Computed values

[PET-OMAD-S (machine-learned potential)] Cu3BiSe4 (C2/m): energy of formation = -0.1 eV per atom
[SevenNet-l3i5 (machine-learned potential)] TaIrNiZn (No. 119): energy of formation = -0.4 eV per atom